{"formula": "tetragonal Ga₃Cu₄MgCa₂", "sg": "P4̄m2", "xc": "PET-OMat-S (machine-learned potential)", "isotropic shear modulus μ (Hill approximation) [GPa]": 17.30, "Hill-averaged Young's modulus [GPa]": 47.50, "elastic stiffness coefficient c11 [GPa]": 81.66, "elastic stiffness coefficient c12 [GPa]": 44.74, "elastic stiffness coefficient c13 [GPa]": 56.40, "elastic stiffness coefficient c33 [GPa]": 86.08}
{"formula": "CSe2", "sg": "P42/mnm", "case": "at 0.5 GPa", "xc": "PET-OMAD-S+D3(BJ) (machine-learned potential)", "isotropic shear modulus μ (Hill approximation) [GPa]": 1.52, "Hill-averaged Young's modulus [GPa]": 4.32, "elastic stiffness coefficient c11 [GPa]": 10.49, "elastic stiffness coefficient c12 [GPa]": 7.77, "elastic stiffness coefficient c13 [GPa]": 11.42, "elastic stiffness coefficient c33 [GPa]": 18.36}